First-principles data

According to DFT-PBEsol, Ga<sub>Mg</sub> in wolframite-type MgMoO<sub>4</sub> (site fraction 1/4) has an energy of substitution of 2.9 eV.
At the DFT-HSE06 level, Si<sub>Ge</sub> (site 4 of 12) in monoclinic SnGe<sub>3</sub> (space group Cm) (site fraction 1/36) (remark: doubtful: it includes the strain energy of another functional's geometry) shows an energy of substitution of 0.1 eV.